Formula	Space group	System	Theory	Remark	Result
HgZn5S3Se3	Pmm2	neutral missing Se atom (site 2 of 3), 24-atom cell, μi = μi(pure element)	PBEsol+D3	doubtful: it includes the strain energy of another functional's geometry	defect formation energy 3.52 eV
YCoSn(100) slab	Pnma	14.4 Å thin film	EV93	-	density of states N(E) averaged over approximately EF ± 0.2 eV 0.728 states/eV per atom
Co2PtNi3Al6(100) slab	P2/m	18.3 Å thin film	r2SCAN	-	γ_surf 1.97 J m⁻²
HfTi5In6(001) slab	Immm	19.0 Å thin film	r2SCAN	-	γ_surf 1.36 J m⁻²
LaAu2	-	(110) film, about 8 Å thick, with Ag for the outermost Au	BLYP	-	calculated band-gap energy 0.00 eV
2H-CuAlO2	P63/mmc	As substitutional on Al, 1 in every 8 substituted	LDA	doubtful: it includes the strain energy of another functional's geometry	substitutional energy 7.20 eV
La4Te2SeS5	P1	-	optB88-vdW	doubtful: it includes the strain energy of another functional's geometry	ΔE_mix vs. P1 La4Se3S5 and P1 La4Te3S5 17.70 meV/atom
cubic perovskite SrSiO3	-	Zr substitutional on Sr, 1 in every 8 substituted	r2SCAN	-	substitutional energy 4.60 eV